Calculated properties

With r²SCAN, we obtain for GaHg2AgS4 in No. 31 an E_f of -0.4 eV per atom.